compound, system, functional, remark, ⁶⁷Zn quadrupolar coupling constant C_Q [MHz], EFG tensor asymmetry
amorphous indium gallium zinc oxide with an atomic ratio of In:Ga:Zn = 1:1:4, "Zn atom (bonded to 4 O; 3.96 Å from the defect) at interstitial H (charge -1; as H on metal; nearest metals Ga at 1.5 Å, In at 2.3 Å, Zn at 2.5 Å, Zn at 2.5 Å and Zn at 3.1 Å)", DFT-r2SCAN, such values missed their lab check; a learned potential made the glass; usually not the lowest form at this charge; includes a lasting rearrangement of the glass, 16.0, 0.52